At the PET-OMat-S (machine-learned potential) level, the (11-20) surface of WMoSb2 (P-6m2) (7.1 Å film) shows a specific surface energy of 0.6 J m-2.